α-cristobalite SiO2(101) with 4.9 single silanols per nm², reaction O-Ni(acac)* + H2 → O-NiH* + Hacac (co-reactant's ligand exchange; following O-H* + Ni(acac)2 → O-Ni(acac)* + Hacac; the grafted Ni is bonded to one O and one OH of the surface), 1.63 nm² cell by rev-vdW-DF2//r2SCAN+rVV10 (remark: not checked against measurements) → adsorption energy before reaction (negative if bound) -0.04 eV, reaction energy (from the separated reactants to the separated products) 1.87 eV, reaction energy (from the separated reactants to the separated products, at the best site found) 1.65 eV, reaction energy (from the separated reactants to the adsorbed products, before desorption) 1.05 eV, desorption energy of the gaseous product 0.82 eV
hydroxylated ZnO (wurtzite) (0001), 5.6 bridging OH/nm^2, reaction O-ZnEt* + H2O2 → O-Zn(OEt)* + H2O (oxidant's insertion; following O-H* + ZnEt2 → O-ZnEt* + C2H6; the grafted Zn is bonded to one O and one OH of the surface), surface cell area 1.08 nm² by rev-vdW-DF2//r2SCAN+rVV10 (remark: not checked against measurements; the polar slab has an unscreened field) → adsorption energy before reaction (negative if bound) -1.42 eV
β-Si3N4(0001) functionalized with 6.0 NH2 and 6.0 NH per square nanometer, reaction N-SiHCl2* + NH2 → N-SiCl2* + NH3 (hydrogen abstraction by a radical; following N-H* + SiHCl3 → N-SiHCl2* + HCl; the grafted Si is bonded to one NH of the surface), 1.50 nm² surface cell by HSE06-D3(BJ)//r2SCAN+rVV10 with a ωB97M-V cluster correction (remark: not checked against measurements; no other adsorption site was searched) → adsorption energy before reaction (negative if bound) -0.22 eV
germanium (100) surface in the 2×1 reconstruction with one bromine atom at each end of every dimer, etch step (*Ge)2(*GeBr)GeBr + H(g) → (*Ge)(*GeBr)GeHBr + *Ge• (H• breaking the Ge-Ge back bond), 1.28 nm² supercell by r2SCAN+rVV10 (remark: not checked against measurements) → adsorption energy before reaction (negative if bound) -0.09 eV, reaction energy (from the separated reactants to the product) -0.93 eV
InN(10-10) surface without adsorbates, reaction CBr4(g) → CBr3* + Br* (dissociative adsorption; CBr3 goes to the In atom and Br to the N atom) at two bonded surface atoms (bare In and bare N), surface cell area 1.61 nm² by RPBE//r2SCAN+rVV10 (remark: not checked against measurements) → adsorption energy before reaction (negative if bound) -0.15 eV, reaction energy (from the separated reactants to the product) -0.57 eV
silicon (100) surface in the 2×1 reconstruction with one hydrogen atom at each end of every dimer, etch step (*Si)2(*SiH)Si(OCH3) + HCl(g) → (*Si)2SiCl(OCH3) + *SiH2 (HCl breaking the Si-Si dimer bond), 1.18 nm² supercell by r2SCAN+rVV10 (remark: not checked against measurements) → adsorption energy before reaction (negative if bound) -0.37 eV, reaction energy (from the separated reactants to the product) -1.02 eV
(2×1)-reconstructed diamond(100) surface, each dimer carbon bonded to a single H, etch step (*C)2(*CH)CH + HCl(g) → (*C)2(*CH)CCl + H2(g) (HCl replacing H), 1.01 nm² supercell by HSE06-D3(BJ)//r2SCAN+rVV10 with a CCSD(T) cluster correction (remark: not checked against measurements) → adsorption energy before reaction (negative if bound) -0.14 eV, reaction energy (from the separated reactants to the separated products) 0.63 eV, reaction energy (from the separated reactants to the adsorbed products, before desorption) 0.57 eV, desorption energy of the gaseous product 0.06 eV
Si0.5Ge0.5(100) 2×1 with a single Cl bonded to each dimer atom, etch step (*Ge)(*Si)GeCl2 + Cl(g) → (*Ge)GeCl3 + *Si• (Cl• breaking the Ge-Si back bond, from the Ge side; once the site has reacted with 1 Cl2), at a site where one Ge atom starts bonded to Cl at 2.18, Cl at 2.27, Si at 2.44, Ge at 2.53 Å, 1.22 nm² cell by r2SCAN+rVV10 (remark: not checked against measurements; includes the strain of a crowded layer; one random arrangement of the alloy; without the halogen atom's spin-orbit coupling) → adsorption energy before reaction (negative if bound) -0.43 eV
hydroxylated m-HfO2(001) with 7.6 bridging OH per nm², reaction O-H* + TiCl4 → O-TiCl3* + HCl (first ligand exchange), 1.06 nm² surface cell by r2SCAN+rVV10 (remark: not checked against measurements) → adsorption energy before reaction (negative if bound) -2.20 eV, reaction energy (from the separated reactants to the separated products) -1.26 eV, reaction energy (from the separated reactants to the separated products, at the best site found) -1.60 eV, reaction energy (from the separated reactants to the adsorbed products, before desorption) -1.87 eV, desorption energy of the gaseous product 0.61 eV
InF3 (01-12), ligand transfer F* + AlCl2(CH3) → Cl* + AlFCl(CH3), which hands Cl to a top In atom (originally bonded to 6 F), surface unit cell of 1.17 nm² by r2SCAN+rVV10 (remark: not checked against measurements) → adsorption energy before reaction (negative if bound) -2.46 eV
adsorbate-free GaSb(110), etch step NF3(g) → F (on 1 Ga) + NF2 (on 1 Sb) (NF3 breaking its N-F bond), 1.58 nm² supercell by RPBE//r2SCAN+rVV10 (remark: not checked against measurements) → adsorption energy before reaction (negative if bound) 0.14 eV, reaction energy (from the separated reactants to the product) -1.59 eV
fluorinated bixbyite In2O3(111) with 3.4 F/nm², ligand transfer F* + HCl → Cl* + HF, which hands Cl to a top In atom (originally bonded to 3 O and 3 F), surface unit cell of 1.78 nm² by RPBE//r2SCAN+rVV10 (remark: not checked against measurements; the reagent may bind far more strongly at the surface's O) → adsorption energy before reaction (negative if bound) 0.10 eV
α-Al2O3(0001) bearing 15.3 bridging OH per nm² (hydroxylated), reaction O-H* + Al(iBu)3 → O-Al(iBu)2* + isobutane (first ligand exchange), 1.37 nm² surface cell by HSE06-D3(BJ)//r2SCAN+rVV10 (remark: not checked against measurements) → adsorption energy before reaction (negative if bound) -1.95 eV, reaction energy (from the separated reactants to the separated products) -2.96 eV, reaction energy (from the separated reactants to the separated products, at the best site found) -3.11 eV, reaction energy (from the separated reactants to the adsorbed products, before desorption) -3.47 eV, desorption energy of the gaseous product 0.51 eV
adsorbate-free GaAs(110), etch step *GaF + F2(g) → *GaF-F + F (on 1 As), where F is shared with Ga (F2 splitting its F-F bond; once the site has reacted with 1 F2), 1.35 nm² supercell by rev-vdW-DF2//r2SCAN+rVV10 (remark: not checked against measurements) → adsorption energy before reaction (negative if bound) -0.13 eV, reaction energy (from the separated reactants to the product) -5.25 eV
bare Nb(110), etch step CHF3(g) → CHF (on 4 Nb) + 2 F (each on 3 Nb) (CHF3 breaking its C-F bond), 1.23 nm² cell by rev-vdW-DF2//r2SCAN+rVV10 (remark: not checked against measurements) → adsorption energy before reaction (negative if bound) -0.12 eV, reaction energy (from the separated reactants to the product) -4.76 eV
hydroxylated m-ZrO2(-111) with 4.5 bridging OH per nm², reaction O-H* + Ti(OiPr)4 → O-Ti(OiPr)3* + iPrOH (first ligand exchange), 1.33 nm² surface cell by RPBE//r2SCAN+rVV10 (remark: not checked against measurements; includes a rearrangement of the surface) → adsorption energy before reaction (negative if bound) 0.23 eV